Q: What does r²SCAN+rVV10 give for AgIn2SbTe2 (Cm) (elements: metals)?
A: The energy of the cheapest swap of two unlike atoms is 0.06 eV.

Task: estimate the r2SCAN result for TaMnGe (P-62m).
Answer: energy of the cheapest swap of two unlike atoms 1.10 eV

Q: What does r2SCAN give for hexagonal Pt2Si3 (#194)?
A: The energy of the cheapest swap of two unlike atoms is 1.59 eV.

Task: estimate the r2SCAN result for rhombohedral InNaS2 (#166).
Answer: energy of the cheapest swap of two unlike atoms 1.45 eV

Q: What does r2SCAN give for Ir3Si (I4/mcm)?
A: The energy of the cheapest swap of two unlike atoms is 2.26 eV.

Q: What does HSE06 give for tetragonal Cu9SbAs2S12 (#121)?
A: The energy of the cheapest swap of two unlike atoms is 0.01 eV.

Q: What does r2SCAN give for orthorhombic OsMnDy (#63) (elements: metals)?
A: The energy of the cheapest swap of two unlike atoms is 0.26 eV.

Q: What does r2SCAN give for orthorhombic Al4CdSb4S (#44) (elements: metals)?
A: The energy of the cheapest swap of two unlike atoms is 0.60 eV.

Q: What does r2SCAN give for monoclinic Ni8Fe2Ge (#12)?
A: The energy of the cheapest swap of two unlike atoms is 0.04 eV.